Simulation summary

RhCoZnAl (F-43m), (110) surface, 8.2 Å film / HSE06 / magnetic moment per atom: 0.40 Bohr magnetons per atom
Fe<sub>5</sub>S<sub>4</sub> (No. 87) / MS1 / magnetic moment per atom: 0.36 Bohr magnetons per atom
BaVNiAs2 (I-4m2), (100) surface, 5.9 Å film / PBEsol / magnetic moment per atom: 0.22 Bohr magnetons per atom
(010)-oriented Fe<sub>2</sub>Pt<sub>3</sub> surface (No. 43), thickness t = 6.5 Å / PBEsol / magnetic moment per atom: 1.46 Bohr magnetons per atom
CsCuF3 (P4/mbm), (100) surface, 9.7 Å film / r2SCAN (remark: doubtful) / magnetic moment per atom: 0.20 Bohr magnetons per atom
Br<sub>6</sub>Li<sub>2</sub>Re (No. 162), two-dimensional (2D) nanosheet, 2 layers thick / PBEsol (remark: not the ground state) / magnetic moment per atom: 0.33 Bohr magnetons per atom
(010)-oriented double perovskite CeIrO<sub>6</sub>Sr<sub>2</sub> surface, thickness t = 5.8 Å / HSE06 / magnetic moment per atom: 0.10 Bohr magnetons per atom
AlFe<sub>2</sub>Hf (No. 71) / r2SCAN (remark: doubtful: the cells may be in different spin or electronic states, so their differences needn't come from the stated change) / magnetic moment per atom: 0.24 Bohr magnetons per atom
(100)-oriented AgCeSi<sub>2</sub> surface (No. 63), thickness t = 8.3 Å / PBEsol / magnetic moment per atom: 0.23 Bohr magnetons per atom
CrMnSe4 (P2/m), sheet, 2 layers / HISS / magnetic moment per atom: 0.86 Bohr magnetons per atom
Fe<sub>3</sub>N<sub>2</sub> (No. 62) / r2SCAN / magnetic moment per atom: 1.67 Bohr magnetons per atom
ScFeCo2Sb2 (Pmn21), (010) surface, 8.2 Å film / HISS / magnetic moment per atom: 1.11 Bohr magnetons per atom
Fe2Ge (I4/mmm) / r2SCAN+rVV10 / magnetic moment per atom: 1.76 Bohr magnetons per atom
(110)-oriented FeRuSnZr surface (No. 216), thickness t = 11.1 Å / r2SCAN (remark: doubtful) / magnetic moment per atom: 0.37 Bohr magnetons per atom
Cu<sub>2</sub>MnZn<sub>6</sub> (No. 12) / vdW-DF-cx (remark: not the ground state) / magnetic moment per atom: 0.35 Bohr magnetons per atom
GdHg, (110)-oriented film, ≈13 Å thick, Gd → Lu substitution at the outermost Gd sites / HSE06 / magnetic moment per atom: 2.35 Bohr magnetons per atom
(100)-oriented FeIr<sub>2</sub>Rh surface (No. 139), thickness t = 7.6 Å / PBEsol / magnetic moment per atom: 0.79 Bohr magnetons per atom
La<sub>2</sub>NiO<sub>6</sub>Pt (No. 14) / r2SCAN+rVV10 / magnetic moment per atom: 0.20 Bohr magnetons per atom
(11-20)-oriented AlCo<sub>2</sub>Ni surface (No. 160), thickness t = 5.1 Å / PBEsol / magnetic moment per atom: 0.79 Bohr magnetons per atom
CoFe<sub>4</sub>Zr<sub>5</sub> (No. 123) / r2SCAN / magnetic moment per atom: 0.36 Bohr magnetons per atom
B<sub>4</sub>Mn (No. 58) / r2SCAN+SOC / magnetic moment per atom: 0.14 Bohr magnetons per atom
MoSe<sub>2</sub>Te<sub>2</sub>V (No. 6), two-dimensional (2D) nanosheet, 3 layers thick / v2-sregTM / magnetic moment per atom: 0.13 Bohr magnetons per atom
(101)-oriented Co<sub>2</sub>Fe<sub>3</sub>Pd surface (No. 123), thickness t = 10.4 Å / PBEsol / magnetic moment per atom: 2.04 Bohr magnetons per atom
(001)-oriented Co<sub>8</sub>Mo surface (No. 139), thickness t = 5.2 Å / BEEF-vdW (remark: doubtful) / magnetic moment per atom: 1.23 Bohr magnetons per atom
Ta2CrS6 (C2/m), sheet, 1 layer / HSEsol / magnetic moment per atom: 0.31 Bohr magnetons per atom
(110)-oriented CrNdO<sub>4</sub> surface (No. 141), thickness t = 5.1 Å / PBEsol+SOC / magnetic moment per atom: 0.66 Bohr magnetons per atom
IrNi3 (P4/mmm), (110) surface, 9.2 Å film / LDA / magnetic moment per atom: 0.43 Bohr magnetons per atom
(001)-oriented AuCo<sub>8</sub> surface (No. 139), thickness t = 5.3 Å / HSE06 (remark: doubtful: the cells may be in different spin or electronic states, so their differences needn't come from the stated change) / magnetic moment per atom: 1.77 Bohr magnetons per atom
Fe<sub>5</sub>MnPt<sub>4</sub> (No. 83) / LDA / magnetic moment per atom: 1.85 Bohr magnetons per atom
B<sub>2</sub>Fe<sub>2</sub>Gd (No. 139) / rev-vdW-DF2+U+SOC / magnetic moment per atom: 1.63 Bohr magnetons per atom
(100)-oriented O<sub>8</sub>Sc<sub>2</sub>V<sub>3</sub> surface (No. 12), thickness t = 14.9 Å / HSE06 / magnetic moment per atom: 0.38 Bohr magnetons per atom
AlFeHfPt (No. 216) / PBEsol / magnetic moment per atom: 0.25 Bohr magnetons per atom